Computed values

Q: What does r2SCAN give for WPb2O5 (C2/m, no. 12)?
A: The K_0 is 35 GPa.

Task: estimate the r2SCAN result for LuPd (Pnma) (no spin).
Answer: G 30 GPa and Young's modulus 82 GPa

Task: estimate the HSE06 result for Pb6Te5I2 (P-1).
Answer: calculated direct band gap 1.55 eV

Q: What does r2SCAN give for Zn4RbAs3 (P4/mmm, no. 123)?
A: The enthalpy of formation is -0.39 eV per atom.